Calculated properties

crystal; space group; functional; result
Ca2Pt3CuGe4; P-4m2; r2SCAN; "ε_2^inter(3 eV) 5.4; ε_2^inter(5 eV) 6.3"
HfTiCAs; P-3m1; r2SCAN; "ε_2^inter(3 eV) 14; ε_2^inter(5 eV) 11"
Sc4AgIn3; P4/mmm; r2SCAN; "ε_2^inter(0.5 eV) 45; ε_2^inter(0.75 eV) 35; ε_2^inter(1 eV) 31; ε_2^inter(1.25 eV) 27; ε_2^inter(1.5 eV) 20; ε_2^inter(2 eV) 17"
La2Pd3GaSn4; P-4m2; r2SCAN; "ε_2^inter(3 eV) 12; ε_2^inter(5 eV) 8.2"
FeCu5Al2; P4/mmm; r2SCAN; "ε_2^inter(3 eV) 10; ε_2^inter(5 eV) 6.7"
CaRuIrAs2; I-4m2; r2SCAN; "ε_2^inter(0.5 eV) 20; ε_2^inter(0.75 eV) 24; ε_2^inter(1 eV) 16; ε_2^inter(1.25 eV) 13; ε_2^inter(1.5 eV) 15; ε_2^inter(2 eV) 16"
Ta5Nb2W; Pbam; r2SCAN; "ε_2^inter(0.5 eV) 124; ε_2^inter(0.75 eV) 73; ε_2^inter(1 eV) 55; ε_2^inter(1.25 eV) 42; ε_2^inter(1.5 eV) 34; ε_2^inter(2 eV) 23"
YSc2PtAu2In3; Amm2; r2SCAN; "ε_2^inter(3 eV) 14; ε_2^inter(5 eV) 7.8"
Mg5Ni2Ga12; Cmmm; r2SCAN; "ε_2^inter(3 eV) 19; ε_2^inter(5 eV) 4.9"
La2Ru2Cu; C2/c; r2SCAN; "ε_2^inter(0.5 eV) 72; ε_2^inter(0.75 eV) 52; ε_2^inter(1 eV) 39; ε_2^inter(1.25 eV) 35; ε_2^inter(1.5 eV) 32; ε_2^inter(2 eV) 26"
Ti2Ni2Ga; P4/mbm; r2SCAN; "ε_2^inter(0.5 eV) 43; ε_2^inter(0.75 eV) 37; ε_2^inter(1 eV) 44; ε_2^inter(1.25 eV) 36; ε_2^inter(1.5 eV) 25; ε_2^inter(2 eV) 31"
LaPt2In7; I4/mmm; r2SCAN; "ε_2^inter(3 eV) 11; ε_2^inter(5 eV) 6.7"